Task: estimate the r2SCAN result for LaPt4Al3 (R-3m).
Answer: a-axis lattice constant 4.270 Å, c 26.91 Å, density 11.72 g cm⁻³, ⟨d$_{NN}$⟩ 2.616 Å, minimum distance from Al to its nearest neighbors 2.504 Å and distance from aluminum to the furthest atom in its first coordination sphere 2.710 Å

Experimentally, Cu2CdSnS4 (stannite, I-42m) at ambient pressure has a = 5.586, c = 10.834 Å (300 K). Experimentally, Cu2CdSnS4 (tetragonal, I-42m) at ambient pressure has a density of 4.77 g/cm³ (calculated from X-ray cell).
Q: What does HSE06 give for stannite Cu2CdSnS4 (I-42m) (at 1.5 GPa)?
A: The a-axis lattice constant is 5.580 Å, the c is 10.82 Å, the density is 4.794 g cm⁻³, the ⟨d$_{NN}$⟩ is 2.359 Å, the minimum distance from Cd to its nearest neighbors is 2.529 Å and the distance from cadmium to the furthest atom in its first coordination sphere is 2.529 Å.